{"formula": "rock-salt NaF", "sg": "Fm-3m", "experiment": "bulk modulus = 46.5 GPa (NaCl structure, 298 K, adiabatic)", "xc": "PBEsol", "incompressibility [GPa]": 50}